compound & space group & case & functional & remark & result \\
\hline
monoclinic SiAs & C2/m & Ge on As's site, site 4i at 0.33 0 0.33 & r²SCAN+rVV10 with HSE06 band edges & - & ε(0/−) − E$_v$ 0.28 eV; E$_c$ − ε(0/−) 1.25 eV \\
wolframite-type indium orthovanadate & P2/c & oxygen vacancy, site 4g at 0.29 0.4 0.04 & HSE06 & further charges may be stable & ε(2+/+) − E$_v$ 1.99 eV; E$_c$ − ε(2+/+) 1.04 eV \\
dibarium trisilicate & P2$_1$ & hydrogen interstitial & r²SCAN with HSE06 band edges & - & ε(+/−) − E$_v$ 4.19 eV; E$_c$ − ε(+/−) 2.09 eV \\
As$_2$CaGa$_2$ & R$\bar{3}$m & tin substitutional on arsenic & HSE06 & - & ε(0/−) − E$_v$ 0.00 eV; E$_c$ − ε(0/−) 0.40 eV \\
Ba$_2$Nb$_2$O$_7$ & Cmc2$_1$ & carbon substitutional on oxygen, site 4a at 0 0.4 0.28 & r²SCAN with HSE06 band edges & further charges may be stable & ε(4+/3+) − E$_v$ 1.96 eV; E$_c$ − ε(4+/3+) 2.29 eV; ε(3+/2+) − E$_v$ 2.62 eV; E$_c$ − ε(3+/2+) 1.63 eV; ε(2+/2−) − E$_v$ 2.75 eV; E$_c$ − ε(2+/2−) 1.51 eV \\
β-Si3N4 & P63/m & Al on Si's site next to B on Si's site & HSE06 & the host may rearrange around Al_Si–B_Si(+1) & ε(+/0) − E$_v$ 0.20 eV; E$_c$ − ε(+/0) 5.58 eV \\
barium zirconium oxide & I4/mcm & interstitial zirconium & HSE06 & further charges may be stable & ε(0/−) − E$_v$ 4.35 eV; E$_c$ − ε(0/−) 0.34 eV; ε(−/2−) − E$_v$ 4.60 eV; E$_c$ − ε(−/2−) 0.10 eV \\
GeSe$_3$Tl$_2$ & P$\bar{1}$ & interstitial germanium & HSE06 & further charges may be stable & ε(2+/0) − E$_v$ 1.28 eV; E$_c$ − ε(2+/0) 0.31 eV \\
zirconium disulphide & P6$_3$mc & aluminum substitutional on zirconium & HSE06 & - & ε(+/−) − E$_v$ 0.42 eV; E$_c$ − ε(+/−) 1.37 eV \\
zinc-blende gallium mononitride & - & silicon substitutional on nitrogen & HSE06 & - & ε(3+/+) − E$_v$ 0.88 eV; E$_c$ − ε(3+/+) 2.13 eV \\
silicon(IV) selenide & P2$_1$/c & arsenic substitutional on silicon, site 4e at 0.34 0.15 0.72 & HSE06 & - & ε(+/0) − E$_v$ 1.11 eV; E$_c$ − ε(+/0) 1.98 eV; ε(0/−) − E$_v$ 1.65 eV; E$_c$ − ε(0/−) 1.44 eV \\
diantimony trioxide & Pccn & aluminum substitutional on antimony & DD-RSH-CAM & further charges may be stable & ε(0/2−) − E$_v$ 3.23 eV; E$_c$ − ε(0/2−) 0.62 eV \\
orthorhombic inverse perovskite OSiSr$_3$ & - & hydrogen interstitial & HSE06 & - & ε(+/−) − E$_v$ 0.57 eV; E$_c$ − ε(+/−) 0.13 eV \\
ordered Ga$_{0.25}$Al$_{1.75}$O$_3$ & R$\bar{3}$ & silicon substitutional on gallium & HSE06 & - & ε(+/−) − E$_v$ 6.54 eV; E$_c$ − ε(+/−) 0.91 eV \\
FPSrZn & P4/nmm & phosphorus-on-fluorine antisite & r²SCAN with HSE06 band edges & - & ε(2+/0) − E$_v$ 0.51 eV; E$_c$ − ε(2+/0) 1.21 eV \\
Ag2CdSiTe4 & I-42m & Co on Cd's site & HSE06 & - & ε(0/−) − E$_v$ 1.03 eV; E$_c$ − ε(0/−) 0.08 eV \\
ferroelectric LiNbO3 & R3c & C on O's site & r²SCAN with HSE06 band edges & further charges may be stable & ε(4+/2−) − E$_v$ 3.39 eV; E$_c$ − ε(4+/2−) 1.64 eV \\
Mg$_2$P$_2$Se$_6$ & R$\bar{3}$ & chlorine substitutional on selenium & r²SCAN+rVV10 with HSE06 band edges & - & ε(+/0) − E$_v$ 1.05 eV; E$_c$ − ε(+/0) 1.95 eV; ε(0/−) − E$_v$ 1.35 eV; E$_c$ − ε(0/−) 1.65 eV \\
ordered Mg$_{0.25}$Hg$_{0.75}$Te & P$\bar{4}$3m & nickel substitutional on magnesium & r²SCAN+rVV10 with HSE06 band edges & - & ε(+/0) − E$_v$ 0.02 eV; E$_c$ − ε(+/0) 0.74 eV; ε(0/−) − E$_v$ 0.73 eV; E$_c$ − ε(0/−) 0.04 eV \\
AsInSe$_3$ & C2/m & tin substitutional on arsenic & r²SCAN+rVV10 with HSE06 band edges & further charges may be stable & ε(+/−) − E$_v$ 0.41 eV; E$_c$ − ε(+/−) 0.47 eV \\
BaMg$_2$P$_2$ & P$\bar{3}$m1 & potassium substitutional on barium & DD-RSH-CAM & - & ε(0/−) − E$_v$ 0.05 eV; E$_c$ − ε(0/−) 1.94 eV \\
Al2CS & I-42d & Al vacancy & HSE06 & further charges may be stable & ε(3+/2+) − E$_v$ 0.31 eV; E$_c$ − ε(3+/2+) 2.22 eV; ε(2+/+) − E$_v$ 0.88 eV; E$_c$ − ε(2+/+) 1.65 eV; ε(+/−) − E$_v$ 1.33 eV; E$_c$ − ε(+/−) 1.19 eV \\
AsCuMg & P4/nmm & interstitial magnesium & HSE06 & further charges may be stable & ε(2+/+) − E$_v$ 0.18 eV; E$_c$ − ε(2+/+) 0.05 eV; ε(+/0) − E$_v$ 0.22 eV; E$_c$ − ε(+/0) 0.01 eV \\
As$_2$CuGa$_3$Te$_2$ & P$\bar{4}$m2 & gallium-on-copper antisite & r²SCAN+rVV10 with HSE06 band edges & further charges may be stable & ε(2+/+) − E$_v$ 0.90 eV; E$_c$ − ε(2+/+) 0.03 eV; ε(+/0) − E$_v$ 0.92 eV; E$_c$ − ε(+/0) 0.01 eV \\